Calculated properties

Formula & System & Theory & Remark & Migration activation energy E_m of interstitial(cy) Sn parallel to [1̄01] [eV] & Migration activation energy E_m of interstitial(cy) Sn parallel to [12̄1] [eV] \\
\hline
Sn diffusion along the coincidence interface of Cu(111) with Al-terminated α-Al2O3(0001) & matched at 13:4 surface cells, rotated by 13.9°, Al2O3 strained by -4.2% and -4.2% & DFT (PBEsol) & the same calculation in r2SCAN missed its lab check; an idealized interface; metastable, as the host can rebuild around the defect; may depend on the cell's width; the cell's two interfaces act on each other across the thin layer & 1.81 & 1.81 \\